Simulation summary

O_i in amorphous InGaZnO4 with a low mass density of 5.53 g/cm³, peroxide dumbbell when relaxed at charge 0, O–In bonds of 2.29/2.29 Å at one end and 2.12/2.22/2.31 Å at the other by HSE06 (remark: a learned potential made the glass; not checked against measurements, and a related check on crystals missed; a single hole may be bound too weakly; one site in one model) → (−/0) defect level below the bottom of the conduction band 1.02 eV, (2−/−) defect level below the bottom of the conduction band 1.42 eV, (−/0) defect level above the top of the valence band 1.35 eV, (2−/−) defect level above the top of the valence band 0.96 eV